{"formula": "orthorhombic Rh13Ni3(122) surface", "sg": "Amm2", "xc": "DFT (r2SCAN)", "E_surf [J m⁻²]": 2.39}
{"formula": "tetragonal CuAgI2(114) surface", "sg": "I-42d", "xc": "r2SCAN+rVV10", "remark": "perhaps lowered by a distortion", "E_surf [J m⁻²]": 0.25}
{"formula": "monoclinic Mg3Sr2H10(20-1) surface", "sg": "C2/m", "xc": "DFT (r2SCAN)", "E_surf [J m⁻²]": 0.62}
{"formula": "rhombohedral ZnBa3O4(01-15) surface", "sg": "R-3c", "xc": "DFT (r2SCAN)", "remark": "perhaps lowered by a distortion", "E_surf [J m⁻²]": 0.70}
{"formula": "chalcopyrite ZnGeP2", "sg": "I-42d", "case": "(116) surface", "xc": "DFT (r2SCAN)", "E_surf [J m⁻²]": 0.97}
{"formula": "orthorhombic calcium diazide (Ca(N3)2)", "sg": "Fddd", "case": "(113) face", "xc": "DFT (r2SCAN)", "E_surf [J m⁻²]": 0.32}
{"formula": "Pt7Cu", "sg": "Fm-3m", "case": "(331) surface", "xc": "DFT (r2SCAN)", "E_surf [J m⁻²]": 1.99}
{"formula": "orthorhombic FeMo6Ta5(123) surface", "sg": "Immm", "xc": "DFT (r2SCAN)", "E_surf [J m⁻²]": 2.83}
{"formula": "trigonal Sb4As2Se3(0001) surface", "sg": "P-3m1", "xc": "r2SCAN+rVV10", "E_surf [J m⁻²]": 0.19}
{"formula": "CsK2Sb", "sg": "Fm-3m", "case": "(111) surface", "xc": "r2SCAN+rVV10", "E_surf [J m⁻²]": 0.30}
{"formula": "orthorhombic yttrium(III) fluoride(101) surface", "sg": "Pnma", "xc": "DFT (r2SCAN)", "E_surf [J m⁻²]": 0.65}
{"formula": "dimorphite (tetraarsenic trisulfide)", "case": "(100) face", "xc": "r2SCAN+D4", "E_surf [J m⁻²]": 0.14}
{"formula": "EuGe2-type CaSi2", "sg": "P-3m1", "case": "(11-22) surface", "xc": "DFT (r2SCAN)", "E_surf [J m⁻²]": 0.76}
{"formula": "orthorhombic HfScSi2(110) surface", "sg": "Amm2", "xc": "DFT (r2SCAN)", "E_surf [J m⁻²]": 1.51}
{"formula": "C4N4Te", "sg": "P212121", "case": "(012) surface", "xc": "r2SCAN+rVV10", "E_surf [J m⁻²]": 0.20}
{"formula": "rhombohedral CoFe6(11-20) surface", "sg": "R-3m", "xc": "DFT (r2SCAN)", "E_surf [J m⁻²]": 2.58}